Simulation summary

Within rev-vdW-DF2, AuS2Br (C2221) is found to have a formation enthalpy of -0.2 eV per atom.